Simulation summary

DFT (r2SCAN) run on monoclinic Ni5Pt3 (P2/m) finished: density = 14.46 g/cm³, energy above competing phases = 14 meV/atom, cohesive energy = 5.14 eV/atom, states at Fermi level = 0.85 per eV per atom
DFT (r2SCAN) run on tetragonal Ni3Sb (I4/mmm) finished: shear modulus = 80 GPa, Young's modulus = 209 GPa